Computed values

- Sr2ZnAsN in P21/m: r2SCAN modulus of elasticity in shear 35 GPa, tensile modulus 88 GPa